{"formula": "an O vacancy with 2 N in place of 2 O beside it near the interface of amorphous HfO2 on amorphous InGaZn4O7", "case": "0.2 Å into the amorphous HfO2 from interface 1", "xc": "DFT (r2SCAN)", "remark": "one site in one model; the defect moves or rebonds away from this site; a lower structure may be missing; involves a charge at which two N have bonded as N2 or its anion; its depth differs with its charge; not checked against measurements", "E_pass (N₂ and O₂ molecular references, < 0 if exothermic) at E_F = E_midgap of amorphous InGaZn₄O₇ [eV]": 3.97}